aqueous [B(C2H3O2)(OH)3]⁻, tetrahedral, singlet, ligand bound by 1 carboxyl O; ligand, in any protonation state: acetate / B3LYP-D4/C-PCM with no outer waters / highest harmonic wavenumber: 3834 cm-1
indium interstitial in amorphous SiOCN with 11% hydrogen, EF at midgap / r²SCAN+rVV10 on r²SCAN geometries (remark: not checked against measurements; the glass is a bond-switching model) / most stable charge state: 1 e
oxygen vacancy (V_O) in amorphous indium zinc oxide with In:Zn = 1:2, mean over O sites coordinated by 1 In and 3 Zn / DFT (r2SCAN) (remark: a learned potential made the glass; not checked against measurements) / energy relative to the average O site (charge +2): 0.04 eV
IGZO (ZnInGaO4) (space group R3m), Hf_Ga, ordered approximant, 1e20 defects/cc, each with charge +1, excl. free-carrier scattering, directional avg. / HSE06 (partly with r²SCAN force constants) + T-matrix and Boltzmann transport (remark: the same calculation in r2SCAN missed its lab check on dopants that give free carriers; the defect's scattering is probably a little low; the real, disordered material conducts heat much less well) / lattice thermal conductivity at 300 K (free paths limited by boundaries to 20 nm): 5.25 W/(m K) / lattice thermal conductivity at 300 K (free paths limited by boundaries to 100 nm): 9.02 W/(m K) / lattice thermal conductivity at 300 K (free paths limited by boundaries to 1000 nm): 15.0 W/(m K)
diamond cubic Si (space group Fd-3m), Pt on Si's site next to interstitial F, charge -1, C1 but nearly Cs symmetry, local vibrational mode: the only one found about its light atoms, mainly a stretch of Si-F / DFT (r2SCAN) (remark: further local modes may be missing) / harmonic wavenumber: 759 cm-1 / harmonic wavenumber (64-site cell, one k-point): 758 cm-1 / harmonic wavenumber (³⁰Si in place of ²⁸Si at a Si 1.64 Å from the defect's F): 749 cm-1
bare (0001) face of cobalt, reaction MoO2Cl2 → MoOCl2* + O* at a full inhibitor layer of acetylacetone (enol) (bound by Hacac → C5H7O2* + ½ H2; 2.7 per nm²), less one molecule per cell,, A = 1.47 nm², P = 10 Pa / transition-state theory on r²SCAN+rVV10 (remark: not checked against measurements; from a constrained structure, not a true saddle; the product can fall back, so it assumes a further step that takes 1 s; with estimated vibrations) / log10 of the net rate per site in s⁻¹, ignoring competing reactions (250 °C): -4.3 / log10 of the net rate per site in s⁻¹, ignoring competing reactions (400 °C): -3.4 / log10 of the net rate per site in s⁻¹, ignoring competing reactions (550 °C): -2.8
an O vacancy in amorphous Ga-Zn oxide (Ga:Zn = 1:1), 162-atom sample no. 1 / DFT (r2SCAN) (remark: a learned potential made the glass; not checked against measurements) / mean energy over all O sites, relative to the most stable form found (charge +2, each only locally relaxed): 1.98 eV / standard deviation of the energy over all O sites (charge +2, each only locally relaxed): 0.75 eV
a-HfO2 slab with 6.7 surface OH per nm², reaction [I]* + HfCl4 → Cl* + [I]HfCl3* at a full inhibitor layer of iodoethane (bound by EtI → C2H5* + I*; 1.7 per nm²), less one molecule per cell,, in-plane cell area 1.19 nm² / optB88-vdW//r²SCAN+rVV10 (remark: not checked against measurements; one patch of a glass that a learned potential made) / transition-state energy (relative to the separated reactants): -0.35 eV / activation barrier (from the adsorbed state): 1.99 eV / reaction energy (from the separated reactants to the separated products): 0.16 eV
the gas-phase ion-pair formation e⁻ + Ga(OAc)2 → Ga(OAc)⁺ + OAc⁻ + e⁻ / B2GP-PLYP-D3(BJ)//ωB97X-D3(BJ) (remark: not checked against measurements) / thermochemical threshold energy at 0 K: 8.07 eV
gaseous Al(CF3)3, name: tris(trifluoromethyl)aluminium / ωB97M-V//ωB97X-D3(BJ) / F 2p share of the orbital emptied by vertical ionization: 45 % / C 2p share of the orbital emptied by vertical ionization: 25 % / Al 3p share of the orbital emptied by vertical ionization: 14 % / C 2s share of the orbital emptied by vertical ionization: 11 % / share of the orbital emptied by vertical ionization that lies outside the free atoms' occupied shells: 5 % / root-mean-square radius of the orbital emptied by vertical ionization: 2.1 Å
gaseous Co(O)H2⁻, triplet, anion of: dihydridooxocobalt / ωB97M-V//ωB97X-D3(BJ) (remark: the singlet is spin-contaminated, so the true gap is probably about twice this; a ground state's spin is unsure) / electronic energy of the singlet relative to the triplet: 0.44 eV
wurtzite GaN with B on 16.7% of the cation sites, stress-free, one quasi-random Ga40B8N48 cell, single domain / DFT (PBEsol) (remark: not checked against measurements) / elastic constant C11: 387 GPa / elastic constant C12: 136 GPa / elastic constant C13: 97 GPa / elastic constant C33: 354 GPa / elastic constant C44: 103 GPa
bond-breaking step that turns adsorbed CH2CH into adsorbed CH2C plus hydrogen adatom on Al/Ir-terminated IrAl(110) / r²SCAN+rVV10//rev-vdW-DF2 (remark: the same calculation in rev-vdW-DF2 missed its lab check) / activation barrier from the adsorbed reactant: 0.55 eV
Mo(110) with 3.6 Cl/nm² on the terrace, etch step *MoO2 + *Cl → MoO2Cl(g) (the Mo is an adatom, and takes Cl from the terrace), 1.12 nm² slab cell / transition-state theory on rev-vdW-DF2//r²SCAN+rVV10 (remark: not checked against measurements; a higher saddle may lie on the way; the products lie above the transition state) / log10 of the rate constant of crossing the barrier in s⁻¹ (25 °C): 2.9 / log10 of the rate constant of crossing the barrier in s⁻¹ (250 °C): 7.1 / log10 of the rate constant of crossing the barrier in s⁻¹ (600 °C): 9.4
the gas-phase reaction InCl2(NHMe) → InHCl2 + HN=CH2 / transition-state theory on PBE0-D3(BJ) (remark: not checked against measurements) / log10 of the high-pressure rate constant in s⁻¹ (200 °C): -5.5 / log10 of the high-pressure rate constant in s⁻¹ (300 °C): -2.3 / log10 of the high-pressure rate constant in s⁻¹ (400 °C): 0.0
freestanding monolayer h-BN with In substituted at the B site / rev-vdW-DF2 (remark: such values missed their lab check) / transition level above valence band (0/-1): 2.31 eV / transition level relative to the vacuum level (0/-1): -3.66 eV
gaseous GeH2(C2H4), name: (ethylene)dihydridogermanium / r²SCAN-D4//ωB97X-D3(BJ) (remark: not checked against measurements) / vertical ionization energy: 8.36 eV / adiabatic ionization energy: 7.77 eV / adiabatic electron affinity (the anion is rearranged): 0.57 eV / anion vertical detachment energy (the anion is rearranged): 1.27 eV
amorphous indium zinc oxide with an atomic In:Zn ratio of 1:3, In atom (bonded to 5 O; 3.14 Å from the defect) at an O vacancy holding one H (charge +1; as H on metal; the missing O was bonded to 1 In and 3 Zn; nearest metals In at 1.9 Å, Zn at 2.0 Å, Zn at 2.0 Å, Zn at 2.3 Å and Zn at 3.4 Å) / DFT (r2SCAN) (remark: not checked against measurements; a learned potential made the glass; includes a lasting rearrangement of the glass; without the cell's charged background, about 0.2 eV higher per unit of positive charge; with the core hole its sign may differ) / initial-state In 1s binding-energy shift (relative to its element's mean in the defect-free film): 0.03 eV / initial-state In 1s binding-energy shift (relative to the same atom without the defect): -0.10 eV
isolated neutral P–Co atom pair, lowest-energy spin-unrestricted solution found / scalar-relativistic Hartree-Fock (remark: unlike r2SCAN's) / net number of unpaired spins (2 Å apart): 2
polar orthorhombic (Pca21) Hf0.25Zr0.75O2, stress-free, one quasi-random Zr24Hf8O64 cell, uniform polarization reversal with the polar and spacer layers swapping roles / DFT (PBEsol) (remark: not checked against measurements; another path to the same state is lower) / switching barrier: 102.1 meV per formula unit
bare (110) face of tungsten, tetrakis(dimethylamido)hafnium adsorbed on a full inhibitor layer of benzotriazole (bound by benzotriazole → C6H5N3*; 2.0 per nm²), less one molecule per cell,, in-plane cell area 1.48 nm² / optB88-vdW//r²SCAN+rVV10 (remark: not checked against measurements) / molecular adsorption energy (negative if bound): -1.83 eV
La2O3(0001) (hexagonal, hydroxylated, 10.0 OH/nm²), surface O atom (bonded to H and 2 La, and to Zr of the adsorbate; donating an H bond to O; 0.1 Å above the adsorbate-free surface's top heavy atom) beside the adsorbed product of the step O-H* + ZrCp(NMe2)3 → O-Zr(C5H5)(NMe2)2* + HNMe2, 0.83 nm⁻² coverage / r²SCAN ΔSCF on r²SCAN+rVV10 geometries (remark: its lab check passed, but had no case like this; one of several forms of this termination; the surface is metastable, as it has a lower form; the substrate's O line converged slowly; the product may have lower forms; a little less sure, as it converged slowly) / core-level O 1s binding-energy shift (relative to the substrate's own line): 2.51 eV / final-state (screening) part of the O 1s shift (relative to the substrate's own line): 1.13 eV
gas-phase reaction Sc(Me-amd)Cp2 → Sc(CH3)Cp2 + CH3NCNCH3, Me-amd: N,N'-dimethylacetamidinate / transition-state theory on ωB97M(2)//PBE0-D3(BJ) with Lindemann falloff (remark: the same calculation in ωB97M-V missed its lab check on main-group rates; the saddle lies below the separated products; a bond opens before this saddle, over an unknown barrier) / log10 of an upper bound on the rate constant in s⁻¹ (300 °C, in 100 Pa of N2): -9.6
intermediate of the gas-phase ligand exchange Ru(C2H5)Cp(CO)2 + Al(CH3)3 → Ru(CH3)Cp(CO)2 + Al(C2H5)(CH3)2, singlet state, after bond formation but before bond cleavage / ωB97X-D3(BJ) / Ru-C distance (bond that the reaction breaks): 2.18 Å / Ru-C Mayer bond order (bond that the reaction breaks): 0.76 / Al-C distance (bond that the reaction breaks): 2.08 Å / Al-C Mayer bond order (bond that the reaction breaks): 0.60 / Ru-C distance (bond that the reaction forms): 2.31 Å / Ru-C Mayer bond order (bond that the reaction forms): 0.52
amorphous In-Ga oxide (In:Ga = 3:1), O atom (bonded to 1 In and 2 Ga; 3.79 Å from the defect) at interstitial H (charge +1; as a hydroxyl; nearest metals In at 2.6 Å, In at 2.7 Å, In at 2.8 Å, Ga at 2.9 Å and In at 3.5 Å) / DFT (r2SCAN) (remark: not checked against measurements; a learned potential made the glass; without the cell's charged background, about 0.2 eV higher per unit of positive charge; with the core hole its sign may differ) / initial-state O 1s binding-energy shift (relative to its element's mean in the defect-free film): 0.42 eV / initial-state O 1s binding-energy shift (relative to the same atom without the defect): 0.07 eV
native cobalt oxide, modelled as wurtzite CoO(0001) with 5.7 bridging OH/nm², reaction Ru(EtCp)2 → C14H17Ru* + H* (by C-H scission; Ru(EtCp)2 = bis(ethylcyclopentadienyl)ruthenium) at a full inhibitor layer of aniline (bound by aniline + OH* → C6H6N* + H2O; 3.6 per nm²), in-plane cell area 1.40 nm² / rev-vdW-DF2//r²SCAN+rVV10 (remark: not checked against measurements; an unconfirmed saddle; this method nearly closes the oxide's gap) / transition-state energy (relative to the separated reactants): 1.07 eV / activation barrier (from the adsorbed state): 1.68 eV / shift of the transition-state energy by the inhibitor (inhibited less uninhibited surface, each at its best site): 0.87 eV
isolated neutral Co–Tc atom pair, state: lowest found, energy reference: free atoms / scalar-relativistic CCSD(T) (remark: not checked against measurements) / interaction energy (1.6 Å apart): 3.081 eV
a-Si3N4 surface bearing 4.3 NH2 groups and 4.3 NH groups per nm², reaction [C2H3O2]* + Mo(NtBu)2(NMe2)2 → NMe2* + [C2H3O2]Mo(NtBu)2(NMe2) (Mo(NtBu)2(NMe2)2 = bis(tert-butylimido)bis(dimethylamido)molybdenum) at a full inhibitor layer of acetic acid (bound by AcOH + NH2* → C2H3O2* + NH3; 4.3 per nm²), less one molecule per cell,, in-plane cell area 1.16 nm² / r²SCAN+rVV10 (remark: an unconfirmed saddle; one patch of a glass that a learned potential made; the slab has a lower form) / reacting Mo-O distance at the transition state: 3.37 Å / reacting N-Si distance at the transition state: 2.30 Å / reacting Mo-N distance at the transition state: 2.11 Å / reacting O-Si distance at the transition state: 1.68 Å
isolated neutral Sn–Ta atom pair, lowest electronic state found, head-on collision, vs. center-of-mass energy / scalar-relativistic PBE0 (remark: not checked against measurements; lacks spin-orbit coupling, which matters here) / distance of closest approach (at 1 eV): 2.061 Å / distance of closest approach (at 3 eV): 1.963 Å / distance of closest approach (at 10 eV): 1.770 Å / distance of closest approach (at 30 eV): 1.527 Å / distance of closest approach (at 100 eV): 1.240 Å
amorphous indium zinc oxide with an atomic In:Zn ratio of 2:1, In atom (bonded to 6 O; 3.82 Å from the defect) at an O vacancy holding two H (charge 0; as two H on metals; the missing O was bonded to 2 In and 2 Zn; nearest metals In at 2.1 Å, Zn at 2.2 Å, Zn at 2.3 Å, In at 2.3 Å and Zn at 3.3 Å) / HSE06 on r²SCAN geometries (remark: such values missed their lab check, which had only other elements; a learned potential made the glass; the sign means little, as η is near 1) / quadrupole coupling C_Q of ¹¹⁵In: -205 MHz
an isolated pair of neutral Cr and In atoms, lowest electronic state found, classical scattering by the repulsive part of the potential, by centre-of-mass energy / scalar-relativistic CCSD(T) (remark: not checked against measurements; less sure, as one determinant describes the pair poorly) / momentum-transfer cross section (at 100 eV): 4.50 Å² / momentum-transfer cross section (at 300 eV): 2.69 Å² / momentum-transfer cross section (at 1000 eV): 1.42 Å² / momentum-transfer cross section (at 3000 eV): 0.751 Å²
cubic boron monoarsenide (space group F-43m), N_As, charge-neutral / HSE06 (partly with r²SCAN force constants) + T-matrix and Boltzmann transport (remark: the same calculation in r2SCAN missed its lab check) / lattice thermal conductivity at 300 K (1e17 defects/cm³): 1600 W/(m K) / lattice thermal conductivity at 300 K (1e18 defects/cm³): 1400 W/(m K) / lattice thermal conductivity at 300 K (1e19 defects/cm³): 733 W/(m K) / lattice thermal conductivity at 300 K (1e20 defects/cm³): 235 W/(m K) / lattice thermal conductivity at 300 K (1e21 defects/cm³): 86.0 W/(m K)